Computed values

compound	space group	case	observed	theory	remark	calculated band gap Eg [eV]
trigonal Ba5Ta3NbO15	P3m1	-	-	DFT-HSE06	-	4.5
Hg2Zn3Te5	I-4m2	(100) surface, 8.8 Å film	-	DFT (LDA)	-	1.2
trigonal PdAuIn2 (10-10) surface	P-3m1	10.9 Å thick	-	DFT-r2SCAN	-	0.0
Zr6AlAs2	-	(10-10) film, about 13 Å thick (on the ordered crystal's own axes), with Ti for the outermost Zr	-	DFT-HSE06	-	0.0
orthorhombic Mn3FeC4	Pmm2	-	-	DFT-HSE06	doubtful: the cell isn't fully relaxed	0.0
tetragonal CsLiCdTe2 (100) surface	I-4m2	11.5 Å thick	-	mBEEF	-	1.8
BaTiNiAs2	-	(100)-oriented film, ≈12-Å-thick layer	-	HISS	-	0.6
tetragonal La2PtN2	I4/mmm	-	-	DFT-PBEsol	-	0.0
tetragonal BaPt2As	I-42d	-	-	MS-B86bl	-	0.0
Sc2InS	-	(11-20) film, about 9 Å thick (on the ordered crystal's own axes), with Te for the outermost S	-	HSEsol	-	0.0
orthorhombic Pb2SBr2	Cmcm	-	-	DFT-HSE06	-	2.4
Cs2MgBr4	I4/mmm	(100) surface, 8.0 Å film	-	r2SCAN+SOC	-	3.9
trigonal Cu2ZrAs2	P-3m1	-	-	DFT-HSE06	-	0.0
monoclinic InRhF6	C2/m	2D form, 1 ML	-	optB88-vdW	-	1.6
Y5PdIn4	P4/mmm	(110) surface, 5.0 Å film	-	HISS	-	0.0
rhombohedral MgPb4S2Se3	R3m	-	-	HISS+SOC	-	0.4
tetragonal RuIr2Co (110) surface	P4/mmm	3.8 Å thick	-	DFT-PBEsol	-	0.0
tetragonal WMoGe4 (110) surface	P4/mmm	9.3 Å thick	-	DFT-HSE06	-	0.0
tetragonal Ta5Te4	I4/m	-	-	HSE12s	-	0.0
triclinic Lu5ScIrO12	P1	-	-	r2SCAN+D3(BJ)	-	0.8
tetragonal WSi (110) surface	P4/nmm	11.2 Å thick	-	HISS	-	0.0
orthorhombic Ba2CaF6 (010) surface	Immm	5.9 Å thick	-	HISS	-	8.4
hexagonal CsRbNaAs	P63mc	-	-	GW (G₀W₀@r2SCAN)	-	0.8
B2 VRu (110) surface	Pm-3m	10.5 Å thick	bulk VRu (CsCl type, Pm-3m): band gap = 0 eV (a metal, no gap)	r2SCAN+SOC	-	0.0